Pt7In (Fm-3m) by HSE06 => ΔE_f -0.26 eV/atom
Ba3In2Zn (P4/mmm) by AM05 => ΔE_f -0.30 eV/atom
InGa2AlSb2As2 (Cm), -2% uniaxial strain along [001] by HSE06 => frequency of the lowest Γ-point optical mode (negative values denote imaginary frequencies) 50.16 1/cm
MnFe2Ni (R-3m) by r²SCAN => frequency of the lowest Γ-point optical mode (negative values denote imaginary frequencies) 98.42 1/cm
AlMo (P4/nmm, no. 129) by PBEsol => mean atomic volume 15.1 Å³/atom
Zn2Ag4CaSr5 (C2/m, no. 12), at 8 GPa by mBEEF => mean atomic volume 24.6 Å³/atom
SnSiO4 (I41/a) by HSE06+BSE => refractive index n at 589 nm with electron-hole interaction 2.014
TiHfSe2Te2 (P3m1, no. 156), +2% biaxial strain in the (0001) plane, other dimensions held by optB88-vdW => N(E) within ~0.2 eV of E_F 0.290 states/eV per atom, strain energy per atom 6.993 meV per atom, average in-plane normal stress (+ tensile, − compressive) 2.136 GPa
ScInSb2Te6 (R3m) by LDA => N(E) within ~0.2 eV of E_F 0.281 states/eV per atom
L12 Pd3Au (Pm-3m) by EAM (force field) => mean atomic volume 15.3 Å³/atom
ordered In0.2Ga0.8Sb (Imm2, no. 44), on the lattice of InAl4Sb5 by TASK => theoretical band gap 0.41 eV
MoNb2N3 (P63/mmc) by PBEsol => frequency of the lowest Γ-point optical mode (negative values denote imaginary frequencies) 75.40 1/cm, phonon-induced electrical resistivity parallel to the basal plane at 300 K 21.76 μΩ-cm, phonon-limited electrical resistivity ρ_c at 300 K 123.3 μΩ-cm, λ_ep 0.429, 300 K electron mean free path 6.379 nm